First-principles data

[DFT (PBEsol)] AcBr2I (Cmcm): hole conductivity effective mass (directional harmonic mean) = 0.712 m₀, modulus of rigidity (Hill average) = 16.31 GPa, polycrystalline Young's modulus (Hill) = 42.00 GPa, Voigt-Reuss-Hill Poisson ratio ν_VRH = 0.288, longitudinal acoustic velocity (polycrystalline average) = 2.907 km s⁻¹
[HSE06 hybrid DFT] KAuCdSe2 (P-1), Ba substituting for K, 1 in 6 (remark: doubtful: it includes the strain energy of another functional's geometry): substitution energy = -0.07 eV
[HSE06 hybrid DFT] SnSi8C (P1), arsenic substituting for silicon (site 1 of 8), on 1 of 32 sublattice sites: calculated ε(lowest unoccupied) − ε(highest occupied) = 0.000 eV
[r2SCAN-L] ordered W0.5Mo0.5S0.5Se1.5, neutral selenium vacancy (site 1 of 3) in a sheet, 36 atoms per supercell (remark: doubtful): valence band maximum below the vacuum level = 5.58 eV
[DFT (PBEsol)] ordered Mg0.2Cd0.8S0.6Te0.1Se0.3 (Pm): formation enthalpy = -0.69 eV/atom
[WC] BaAu3Bi3 (P63/m): D(E) averaged from about 0.4 eV below to about 0.4 eV above EF = 0.374 states/eV per atom
[HSE06+D3(BJ)] ZrNbSn2S8 (Pm): D(E) averaged from about 0.4 eV below to about 0.4 eV above EF = 0.185 states/eV per atom
[DFT (PBEsol)] RuB (Immm), (100) facet, 8.7 Å slab: D(E) averaged from about 0.2 eV below to about 0.2 eV above EF = 0.472 states/eV per atom